Formula  Case  Functional  Remark  Energy of removal at the most favourable site found, using surface ligands where any are needed [eV]
initially bare Cu(100), after adsorbing 11.8 I per nm²  removal of one surface atom as CuI(g), 1.01 nm² cell  rev-vdW-DF2//r²SCAN+rVV10  not checked against measurements; a rebuilt layer, which a real surface needn't reach; an upper bound; r2SCAN+rVV10's magnetism here may be an artefact  2.19
initially bare Al(111), after adsorbing 7.3 Br per nm²  removal of one surface atom as AlBr(g), 0.83 nm² cell  r²SCAN+rVV10  not checked against measurements; a rebuilt layer, which a real surface needn't reach; an upper bound  2.50
partially I-substituted Si(100)-(2×1):H (one H per dimer atom, 5.1 H nm⁻² exchanged for I)  removal of one surface atom as SiI(g), surface area of 1.18 nm² per cell  r²SCAN+rVV10  not checked against measurements; an upper bound  6.11
initially bare Si0.5Ge0.5(100), with buckled dimers (p(2×2)), after adsorbing 0.8 HCl per nm²  removal of one surface atom as GeH(g), surface area of 1.23 nm² per cell  rev-vdW-DF2//r²SCAN+rVV10  not checked against measurements; an upper bound; one random arrangement of the alloy  5.24